First-principles data

Q: What does r2SCAN+rVV10//rev-vdW-DF2 give for the loss of one F atom from adsorbed RuOF4 to the Ru(0001) surface, leaving RuOF3* and F*, at a NH precoverage of 7.9 per nm² (in-plane cell area 1.02 nm²) (remark: the same calculation in rev-vdW-DF2 missed its lab check on clean surfaces' barriers; the barrier may be too high, as the path starts above the reactants' lowest state; the layer rearranges into a higher form than its reference, and a lower one may exist)?
A: The transition-state energy relative to the gas-phase reactant is -4.27 eV and the transition-state destabilization relative to the clean surface, both energies referenced to the gas (positive = less stable) is 0.83 eV.

Q: What does LAK + Landauer transport give for O at the symmetric Σ9 (114)[1-10] tilt GB in W (bcc) (interstitial occupancy, solute areal density of 4.69×10¹⁴ cm⁻²) (remark: the same calculation in r2SCAN missed its lab check on pure metals' clean boundaries; the solute changed the boundary's structure; the functionals differ widely on the added resistance; may not be converged)?
A: The added area-specific resistance vs. the undoped boundary is 0.17 fΩ m², the resistance-area product is 1.72 fΩ m², the electron reflection coefficient R (mean) is 56.8 % and the area-normalised Landauer conductance, G/A is 0.3306 ×10¹⁵ S/m².

Q: What does r2SCAN + transition-state theory with a kT/h prefactor give for an In dangling bond (backed by two P and one O) near the interface of Al2O3 on In-terminated InP(001) (0.4 Å into the InP from interface 2, the lower cation-terminated (001) face of InP against Al2O3, total charge 0, reaction: In-H + H2O → In-OH + H2) (remark: one path at one site in one model; an end point may not be fully relaxed; not checked against measurements)?
A: The log10(k_reverse [s⁻¹]) at 125 °C, incl. ZPE is -2.9 and the log10(k_reverse [s⁻¹]) at 400 °C, incl. ZPE is 3.8.

Q: What does DD-PBE0 on HSE06 geometries give for an Ag_i center in wurtzite gallium mononitride (charge +2, spin 1/2, about Cs symmetry, nucleus: Ga with 4 N at 1.88 to 2.03 Å and 1 Ag at 2.53 Å, 4.24 Å from the atom with the most spin, mean of 2 alike) (remark: the isotropic part lacks core polarization)?
A: The ⁶⁹Ga isotropic hyperfine coupling is -9.56 MHz and the ⁶⁹Ga anisotropic hyperfine parameter b (A∥ = a + 2b) is 0.65 MHz.

Q: What does PBE0-D3(BJ)/SMD//B3LYP-D4 give for the aqueous cleavage of the Si-O bond of Si-OH at a corner of the cube Si8O12, whose other corners bear H (a cluster model of SiO2) by water (3 further explicit waters, in pure water, associative path) (remark: this method missed its lab check)?
A: The ΔG‡(25 °C, largest rise from reactants or any earlier minimum) is 91.8 kJ/mol and the log₁₀(k_TST/s⁻¹) per bond (pure H₂O, 25 °C) is -3.3.

Q: What does HSE06 give for an Ag_Sn center in cassiterite (tin(IV) oxide) (charge -1, spin 1, about D2h symmetry, nucleus: Ag with 6 O at 2.12 to 2.14 Å, part of the defect and with the most spin) (remark: transition-metal guests' couplings missed their lab check; the orbital term is left out, and may be large)?
A: The b(¹⁰⁷Ag) (A∥ = a + 2b) is 2.97 MHz.

Task: estimate the HSE06 on r2SCAN geometries result for an In atom (neighbours O at 2.04, 2.06, 2.11, 2.22 and 2.23 Å; nearest metal Ga at 3.09 Å; 3.73 Å from the defect) at an O vacancy with one H 2.9 Å away (charge 0; as H on metal; the missing O was bonded to 3 In and 1 Zn; the metals nearest to the vacant site are In at 2.1 Å, In at 2.2 Å, Zn at 2.3 Å, In at 2.3 Å and In at 3.6 Å) in amorphous 4:1:1 indium-gallium-zinc oxide (remark: not checked against measurements; a learned potential made the glass; it may ionize in a larger cell; this method's Ga and In couplings were 30 to 70% too small in two measured radicals; the isotropic part lacks core polarization; this form is never the stable one in HSE06).
Answer: Fermi contact term for ¹¹⁵In 244 MHz, ¹¹⁵In hyperfine interaction along the principal axis of weakest coupling 238 MHz, principal hyperfine parameter Aii of ¹¹⁵In (second largest in magnitude) 238 MHz and ¹¹⁵In A-tensor principal value (largest by absolute value) 256 MHz

Q: What does PBEsol ΔSCF on r2SCAN+rVV10 geometries give for a Sn atom (in C8H26N4Sn; bonded to 4 N, and to Ge of the surface) of reacted Sn(NMe2)4 (turned into C8H26N4Sn (with H2 from the slab, on Ge)) on Si0.5Ge0.5(100), with OH on each dimer's Si and H on its Ge, on alternate sides of the row (coverage 0.82 per nm²) (remark: its lab check passed, but had no case like this; one random arrangement of the alloy; its calibration, in a metal, may not carry over; other products may be lower)?
A: The BE(Sn 3d5/2) relative to E_vac of the surface prior to adsorption (single-line experimental calibration) is 490.45 eV.